- K2InPuCl8 (space group P2/m): r²SCAN+rVV10 VB1–VB2 splitting in the spin channel of the VBM 0.09 eV, absolute energy difference between the majority- and minority-spin VBMs 2.07 eV
- C18H26N2O20Yb2 (space group P-1): r²SCAN+rVV10 V_zz(N) -8.39 ×10²¹ V/m², η of the EFG at N 0.20, magnitude of C_Q(N) 4.15 MHz, maximum nitrogen nuclear quadrupole resonance (NQR) frequency 3.32 MHz